GGA-PBEsol gives N at the Σ5 (001) twist boundary in face-centred cubic Ir (one solute atom per 0.74 nm²) (remark: the same calculation in r2SCAN missed its lab check) a solute trapping energy at the most stable trap site relative to an interstitial site in bulk Ir, negative if trapped of -0.99 eV.